Calculated properties

We ran DFT-r2SCAN on Sr2La6O11 (C2/m) and found that its volume is 18 Å³ per atom.
When Li$_4$N$_2$Ni (Immm, no. 71) is calculated with DFT-r2SCAN, the compression modulus is 52 GPa.
We ran DFT-HSE06 on BF$_6$K$_3$ (Fm$\bar{3}$m, no. 225) and found that its calculated smallest direct gap is 8.97 eV.
We ran DFT-HSE06 on AgB$_2$O$_6$Ta (R$\bar{3}$, no. 148) and found that its calculated bandgap is 4.7 eV.
When FeNa$_3$P$_2$ (Ibam, no. 72) is calculated with DFT-r2SCAN, the magnetic moment per atom is 0.0 μ_B/atom.
We ran DFT-PBE on TiPdSb (P4/nmm) and found that its magnetic moment per atom is 0.0 μ_B/atom.
We ran DFT-r2SCAN on Ba(NH2)2 (I41/amd) and found that its heat of formation is -0.6 eV atom⁻¹. In experiments on Ba(NH2)2 (Cc), the formation enthalpy is -78.5 kcal/mol (298 K).
When PrPd3Te4 (praseodymium palladium telluride) (Pm-3n) is calculated with DFT-r2SCAN, the heat of formation is -0.7 eV atom⁻¹.